Simulation summary

r2SCAN+rVV10 gives the band of the bend of NH bonded to three Al (mixed with the Mo-O stretch of O bonded to Mo; the lower in wavenumber of 2 such; one mode per cell) at the reacting site after the step N-H* + MoO2Cl2 → N-MoO2Cl* + HCl on AlN(10-10) with NH2 and H coadsorbed one per site on all first-layer Al and N atoms respectively (simulation cell of 0.9 nm²) (remark: the product may have lower forms) a harmonic wavenumber of 975 1/cm.
HSE06 (partly with r2SCAN force constants) + T-matrix and Boltzmann transport gives Cu_{C} in 3C-CSi (neutral defect with 3 unpaired electrons, concentration 1 × 10²⁰ cm⁻³) (remark: the same calculation in r2SCAN missed its lab check; leaves out scattering by the defect's spin or reorientation; from a small supercell, whose images affect the defect strongly) a mean phonon-defect scattering rate τ⁻¹ at a frequency of 2 THz of 0.72 ns⁻¹, a mean phonon-defect scattering rate τ⁻¹ at a frequency of 3 THz of 12 ns⁻¹, a mean phonon-defect scattering rate τ⁻¹ at a frequency of 4 THz of 630 ns⁻¹, a mean phonon-defect scattering rate τ⁻¹ at a frequency of 6 THz of 55 ns⁻¹, a mean phonon-defect scattering rate τ⁻¹ at a frequency of 8 THz of 110 ns⁻¹ and a mean phonon-defect scattering rate τ⁻¹ at a frequency of 12 THz of 120 ns⁻¹.
PBEsol gives polar Pca2₁ HfO2 containing Y on 6.25% of cation sites together with compensating O-site vacancies on 1.56% of O sites (-1% biaxially strained (001) film, disorder represented by a single Hf30Y2O63 SQS, concerted polarization flip via Pbcm as the oxygens pass between cations from one side of their plane to the other) (remark: not checked against measurements) an energy barrier to polarisation reversal, ΔEb of 162.5 meV per formula unit, an end-point energy difference of the switching path (final minus initial) at fixed dopant arrangement of 2.7 meV per formula unit and a Ps = ΔP/2 along the c axis of 66.9 μC/cm².
PW6B95-D3(BJ)//ωB97X-D3(BJ) gives the product complex of the gas-phase protolysis Ir(EtCp)(CO)2 + CH3OH → Ir(CH3O)(CO)2 + EtCpH (singlet; EtCpH: 1-ethylcyclopentadiene) (remark: not checked against measurements) an enthalpy at 298 K with respect to the infinitely separated reactants of 58.8 kJ mol⁻¹.
r2SCAN+rVV10 predicts that the reaction GeH4(g) → GeH3* + H* (dissociative adsorption; GeH3 goes to the Al atom and H to the As atom) at two bonded surface atoms (bare Al and bare As) on clean AlAs(110) (1.36 nm² cell) (remark: charges from the smooth valence density) has a Bader charge summed over the atoms from the gas phase, transition state of -0.57 e and a Bader net charge of the atoms supplied by the gas, with the products adsorbed of -0.91 e.
r2SCAN predicts that an In atom (bonded to 6 O; 3.87 Å from the defect) at an O vacancy with one H 2.1 Å away (charge -1; as H on metal; the missing O was bonded to 2 In and 1 Ga; the metals nearest to the vacant site are Ga at 1.5 Å, In at 1.7 Å, In at 2.3 Å, Ga at 3.8 Å and In at 3.9 Å) in amorphous In-Ga-Zn oxide (In:Ga:Zn = 2:1:1) (remark: not checked against measurements; a learned potential made the glass; metals trap two of the electrons, and in HSE06 such forms are almost never as stable as charge +1; without the cell's charged background, about 0.2 eV higher per unit of positive charge; with the core hole its sign may differ) has an initial-state contribution to the In 1s binding energy shift from the average over In atoms in the defect-free film of 0.09 eV and an initial-state ΔBE(In 1s) vs. the same atom without the defect of -0.10 eV.
r2SCAN+rVV10 predicts that the band of the bend of OH bonded to Si (the higher in wavenumber of 2 such; one mode per cell) at the reacting site after the step O-H* + O-Ru(C5H5)* → (O)2Ru* + CpH (earlier: RuCp2 binds at O-H and loses Cp as CpH) on amorphous SiO2 with 4.1 OH per nm² (1.5 nm² cell) (remark: such values missed their lab check in r2SCAN+rVV10; one small patch, and a learned potential made the glass; the product may have lower forms) has a harmonic wavenumber of 1103 1/cm.
harmonic transition-state theory on RPBE//rev-vdW-DF2 predicts that HCHO* → CH2* + O* on Rh(111) precovered with 3.0 CH2CHCH2/nm² (A = 1.01 nm²) (remark: any barrier to entering the layer is left out) has a log₁₀ of the reaction probability per gas-surface collision at 300 °C, without blocking by the layer of -14.0.
harmonic transition-state theory on RPBE//rev-vdW-DF2 predicts that the CH2C(O)CHCHCHC + O → CH2C(O)CCHCHC + OH reaction with all species adsorbed on Pt(111) has a log10 of the forward rate constant in site⁻¹ s⁻¹ at 200 °C and unit coverages of 5.5, a log10 of the forward rate constant in site⁻¹ s⁻¹ at 300 °C and unit coverages of 6.9, a log10 of the forward rate constant in site⁻¹ s⁻¹ at 400 °C and unit coverages of 7.9 and a log10 of the site-normalized backward rate constant in s⁻¹ at unit coverages, 300 °C of 4.7.
optB88-vdW//rev-vdW-DF2 gives AlI2_ad on the CoAl(110) facet terminated by both Al and Co and already bearing Cl adatoms at an areal density of 6.6 nm⁻² (A = 0.91 nm²) (remark: the same calculation in rev-vdW-DF2 missed its lab check on clean surfaces; an adsorbed state may be short-lived; a bond is so stretched that an adsorbate may be little more than its pieces) a weakening of adsorption relative to the clean surface (positive if weaker) of 1.06 eV.
PBEsol on HSE06 geometries gives the Ge_{Ga}–N_{O} pair in beta-Ga2O3 (C2/m) (charge +1, spin 1/2, on the Ga site with 4 O at a mean 1.84 Å and the O site with 3 Ga at a mean 1.87 Å, about C1 symmetry, nucleus: Ga with 5 O at 1.94 to 2.09 Å and 1 N at 2.01 Å, 2.01 Å from the atom with the most spin) a ⁶⁹Ga quadrupole coupling constant of 15.1 MHz and a ∫(ρ↑ − ρ↓) dV over the atom's Voronoi cell of -0.004 electrons.
LAK on r2SCAN geometries gives an H atom (neighbours Zn at 1.66 Å (which has 3 O), Zn at 1.68 Å (3 O); nearest O at 2.56 and 2.59 Å) at interstitial H (charge -1; as H on metal; nearest metals Zn at 1.7 Å, Zn at 1.7 Å, Zn at 2.6 Å, In at 2.6 Å and In at 3.3 Å) in amorphous InZnO_x (In/Zn = 1/5) (remark: such values missed their lab check, which had only other elements; a learned potential made the glass; usually not the lowest form at this charge) a C_Q (e²qQ/h) of ²H of -0.046 MHz and an asymmetry parameter η of the electric field gradient tensor of 0.53.
r2SCAN on r2SCAN+rVV10 geometries gives a C atom (in a molecule with no bond to the surface; bonded to O and Co; one of 2 alike) of intact adsorbed CoCp(CO)2 on a-InGaZnO4 functionalized with OH at 6.9 groups/nm² (areal coverage of 0.86 per square nanometer) (remark: one small patch, and a learned potential made the glass; the surface is metastable, as it has a lower form; less sure, as electrons probably drifted into a level that the hole pulls down) a Bader charge of C with the core hole (hole charge included) of 0.39 e and a Bader electrons gained by the adsorbate upon core-hole creation (overestimates the charge transfer) of 0.10.
HSE06 ΔSCF on r2SCAN geometries gives an In atom (neighbours O at 2.10, 2.10, 2.14 and 2.16 Å; H at 1.86 Å; nearest metal In at 3.10 Å; 1.86 Å from the defect) at interstitial H (charge -1; as H on metal; nearest metals In at 1.9 Å, In at 2.0 Å, Ga at 3.2 Å, Ga at 3.2 Å and In at 3.5 Å) in amorphous In-Ga oxide (In:Ga = 1:2) (remark: not checked against measurements; a learned potential made the glass; usually not the lowest form at this charge; includes a lasting rearrangement of the glass; without the cell's charged background, about 0.2 eV higher per unit of positive charge) an In 3d core-level shift (CLS) from the mean In binding energy in the pristine film of 0.26 eV.
CCSD(T)//ωB97X-D3(BJ) predicts that the gas-phase proton-transfer reaction SiHCl3 + HBr → SiBrCl3 + H2 (remark: the same calculation in ωB97M-V missed its lab check on activation energies; its basis overbinds saddles with such heavy atoms, so the barrier is probably too low) has an enthalpic barrier at 298 K from infinitely separated reactants along the singlet reaction path of 184.6 kJ mol⁻¹.
r2SCAN+rVV10//rev-vdW-DF2 predicts that MoOCl4* → MoCl4* + O* on Mo(321) precovered with 7.2 CO/nm² (A = 1.11 nm²) (remark: the same calculation in rev-vdW-DF2 missed its lab check on clean surfaces' barriers; the saddle has no imaginary mode on a rigid slab; the layer rearranges into a higher form than its reference, and a lower one may exist; any barrier to entering the layer is left out; further bonds break past the saddle) has a TS energy vs. gas-phase reactant of -4.64 eV.